DFT results

An O atom (bonded to 3 Ga; 2.90 Å from the defect) at an O vacancy (charge 0; the missing O was bonded to 1 Ga and 2 Zn; nearest metals Ga at 1.5 Å, Zn at 1.7 Å, Zn at 1.9 Å, Ga at 2.7 Å and Ga at 2.7 Å) in amorphous InGaZnO4 (cooled at 270 K/ps) was studied in HSE06 on r2SCAN geometries (remark: such values missed their lab check; a learned potential made the glass; includes a lasting rearrangement of the glass), where its quadrupole coupling C_Q of ¹⁷O equals 6.80 MHz.